Computed values

We ran r²SCAN on an O vacancy (charge +1; the missing O was bonded to 2 Ga and 1 Zn; nearest metals Zn at 2.0 Å, Ga at 2.3 Å, Ga at 2.4 Å, Ga at 3.0 Å and In at 3.4 Å) in amorphous phase of In-Ga-Zn-O with 1:3:2 cation stoichiometry (remark: not checked against measurements; a learned potential made the glass; this form is never the stable one in HSE06) and found that its root-mean-square width of the entire electron spin resonance spectrum arising from indium, gallium and hydrogen hyperfine interactions is 257.4 mT, its overall ESR hyperfine broadening from In, Ga and H nuclei (standard deviation σ, single dominant nucleus excluded) is 31.7 mT and its spin PR (fraction of the ~170-atom supercell) is 0.052.

When an O vacancy (charge +1; the missing O was bonded to 3 Ga; nearest metals Ga at 1.7 Å, Ga at 2.7 Å, Ga at 3.2 Å, Zn at 3.3 Å and Zn at 3.4 Å) in amorphous phase of In-Ga-Zn-O with 1:2:1 cation stoichiometry is calculated with HSE06 on r2SCAN geometries (remark: not checked against measurements; a learned potential made the glass; this form is never the stable one in HSE06), the root-mean-square width of the entire electron spin resonance spectrum arising from indium, gallium and hydrogen hyperfine interactions is 161.1 mT, the overall ESR hyperfine broadening from In, Ga and H nuclei (standard deviation σ, single dominant nucleus excluded) is 8.7 mT and the spin PR (fraction of the ~170-atom supercell) is 0.018.

We ran LAK on r2SCAN geometries on an O vacancy holding one H (charge 0; as H on metal; the missing O was bonded to 2 In, 1 Ga and 1 Zn; nearest metals Ga at 2.1 Å, In at 2.2 Å, Zn at 2.3 Å, In at 2.3 Å and Zn at 3.3 Å) in glassy InGaZnO4 (remark: not checked against measurements; a learned potential made the glass; the structure isn't a minimum in HSE06; it may ionize in a larger cell; this form is never the stable one in HSE06) and found that its root-mean-square width of the entire electron spin resonance spectrum arising from indium, gallium and hydrogen hyperfine interactions is 709.2 mT, its overall ESR hyperfine broadening from In, Ga and H nuclei (standard deviation σ, single dominant nucleus excluded) is 12.5 mT and its spin PR (fraction of the ~170-atom supercell) is 0.031.

When an O vacancy (charge +1; the missing O was bonded to 3 Ga; nearest metals Ga at 1.8 Å, Ga at 1.8 Å, Ga at 2.1 Å, Ga at 3.6 Å and Ga at 3.7 Å) in amorphous InGaO_x (In/Ga = 1/5) is calculated with LAK on r2SCAN geometries (remark: not checked against measurements; a learned potential made the glass; this form is never the stable one in HSE06), the root-mean-square width of the entire electron spin resonance spectrum arising from indium, gallium and hydrogen hyperfine interactions is 101.2 mT, the overall ESR hyperfine broadening from In, Ga and H nuclei (standard deviation σ, single dominant nucleus excluded) is 10.6 mT and the spin PR (fraction of the ~180-atom supercell) is 0.034.

When an O vacancy (charge +1; the missing O was bonded to 2 In, 1 Ga and 1 Zn; nearest metals Ga at 1.8 Å, Zn at 2.0 Å, In at 2.5 Å, In at 3.0 Å and Ga at 3.5 Å) in amorphous phase of In-Ga-Zn-O with 5:1:3 cation stoichiometry is calculated with HSE06 on r2SCAN geometries (remark: not checked against measurements; a learned potential made the glass; this form is never the stable one in HSE06), the root-mean-square width of the entire electron spin resonance spectrum arising from indium, gallium and hydrogen hyperfine interactions is 56.5 mT, the overall ESR hyperfine broadening from In, Ga and H nuclei (standard deviation σ, single dominant nucleus excluded) is 5.9 mT and the spin PR (fraction of the ~170-atom supercell) is 0.038.

We ran HSE06 on r2SCAN geometries on an O vacancy (charge +1; the missing O was bonded to 2 Ga and 1 Zn; nearest metals Ga at 1.8 Å, Zn at 2.1 Å, Ga at 2.2 Å, Zn at 2.8 Å and Ga at 3.2 Å) in amorphous In-Ga-Zn oxide (In:Ga:Zn = 2:3:1) (remark: not checked against measurements; a learned potential made the glass; it may ionize in a larger cell; this form is never the stable one in HSE06) and found that its root-mean-square width of the entire electron spin resonance spectrum arising from indium, gallium and hydrogen hyperfine interactions is 114.2 mT, its overall ESR hyperfine broadening from In, Ga and H nuclei (standard deviation σ, single dominant nucleus excluded) is 20.7 mT and its spin PR (fraction of the ~170-atom supercell) is 0.028.

When an O vacancy (charge +1; the missing O was bonded to 1 Ga and 3 Zn; nearest metals Zn at 1.7 Å, Zn at 1.7 Å, Zn at 2.5 Å, Ga at 2.8 Å and Zn at 3.1 Å) in amorphous In-Ga-Zn oxide (In:Ga:Zn = 1:3:6) is calculated with LAK on r2SCAN geometries (remark: not checked against measurements; a learned potential made the glass; this form is never the stable one in HSE06), the root-mean-square width of the entire electron spin resonance spectrum arising from indium, gallium and hydrogen hyperfine interactions is 4.1 mT, the overall ESR hyperfine broadening from In, Ga and H nuclei (standard deviation σ, single dominant nucleus excluded) is 3.6 mT and the spin PR (fraction of the ~150-atom supercell) is 0.052.

When an O vacancy (charge +1; the missing O was bonded to 1 In, 1 Ga and 2 Zn; nearest metals Zn at 1.8 Å, Ga at 1.9 Å, In at 2.2 Å, Zn at 2.4 Å and In at 3.4 Å) in amorphous phase of In-Ga-Zn-O with 1:1:2 cation stoichiometry is calculated with HSE06 on r2SCAN geometries (remark: not checked against measurements; a learned potential made the glass; it may ionize in a larger cell; this form is never the stable one in HSE06), the root-mean-square width of the entire electron spin resonance spectrum arising from indium, gallium and hydrogen hyperfine interactions is 44.9 mT, the overall ESR hyperfine broadening from In, Ga and H nuclei (standard deviation σ, single dominant nucleus excluded) is 23.8 mT and the spin PR (fraction of the ~160-atom supercell) is 0.059.

When an O vacancy holding one H (charge 0; as H on metal; the missing O was bonded to 3 Ga; nearest metals Ga at 1.9 Å, Ga at 2.0 Å, Ga at 2.4 Å, Ga at 3.4 Å and Ga at 3.6 Å) in glassy Ga2O3 is calculated with r²SCAN (remark: not checked against measurements; a learned potential made the glass; it may ionize in a larger cell; this form is never the stable one in HSE06), the root-mean-square width of the entire electron spin resonance spectrum arising from indium, gallium and hydrogen hyperfine interactions is 175.8 mT, the overall ESR hyperfine broadening from In, Ga and H nuclei (standard deviation σ, single dominant nucleus excluded) is 49.6 mT and the spin PR (fraction of the ~180-atom supercell) is 0.030.

We ran HSE06 on r2SCAN geometries on an O vacancy holding one H (charge 0; as H on metal; the missing O was bonded to 1 Ga and 2 Zn; nearest metals Ga at 1.6 Å, Zn at 1.7 Å, Zn at 2.3 Å, Ga at 3.2 Å and Ga at 3.4 Å) in amorphous GaZnO_x (Ga/Zn = 1/1) (remark: not checked against measurements; a learned potential made the glass; this form is never the stable one in HSE06) and found that its root-mean-square width of the entire electron spin resonance spectrum arising from indium, gallium and hydrogen hyperfine interactions is 28.2 mT, its overall ESR hyperfine broadening from In, Ga and H nuclei (standard deviation σ, single dominant nucleus excluded) is 2.9 mT and its spin PR (fraction of the ~160-atom supercell) is 0.037.

When interstitial H (charge 0; as a hydroxyl; nearest metals Ga at 2.1 Å, Ga at 2.4 Å, Zn at 2.4 Å, Ga at 2.6 Å and Ga at 3.3 Å) in amorphous In-Ga-Zn oxide (In:Ga:Zn = 1:4:1) is calculated with LAK on r2SCAN geometries (remark: not checked against measurements; a learned potential made the glass; it may ionize in a larger cell; this form is never the stable one in HSE06), the root-mean-square width of the entire electron spin resonance spectrum arising from indium, gallium and hydrogen hyperfine interactions is 87.5 mT, the overall ESR hyperfine broadening from In, Ga and H nuclei (standard deviation σ, single dominant nucleus excluded) is 7.2 mT and the spin PR (fraction of the ~170-atom supercell) is 0.032.

We ran LAK on r2SCAN geometries on an O vacancy holding one H (charge 0; as H on metal; the missing O was bonded to 2 Ga and 1 Zn; nearest metals Ga at 1.6 Å, Ga at 1.8 Å, Zn at 2.2 Å, Ga at 2.9 Å and Ga at 3.1 Å) in amorphous GaZnO_x (Ga/Zn = 5/1) (remark: not checked against measurements; a learned potential made the glass; it may ionize in a larger cell; this form is never the stable one in HSE06) and found that its root-mean-square width of the entire electron spin resonance spectrum arising from indium, gallium and hydrogen hyperfine interactions is 128.0 mT, its overall ESR hyperfine broadening from In, Ga and H nuclei (standard deviation σ, single dominant nucleus excluded) is 11.7 mT and its spin PR (fraction of the ~170-atom supercell) is 0.028.